First-principles data

IrSi3P3 (space group P21) / r2SCAN meta-GGA / mh* along b: 0.43 m0 / valence-band hole effective mass at an angle of 21° to a: 1.4 m0 / hole mass along an axis tilted 4° from [101]: 2.2 m0
FeZrBr7 (space group Pc) / r2SCAN+U+rVV10 / mh* along b: 12 m0 / hole effective mass mh* at 4° from the (100) normal: 15 m0 / m* of holes at 4° from the c-axis: 20 m0